First-principles data

| Formula | Space group | System | Theory | Remark | Highest-frequency Γ mode without LO–TO splitting [cm⁻¹] |
|---|---|---|---|---|---|
| Ti3Co2Cu | P4/mmm | -3% biaxial strain in the (001) plane | PBEsol | without LO-TO splitting | 295 |
| Ta2Zr2GeSi | P4mm | - | PBEsol | without LO-TO splitting | 380 |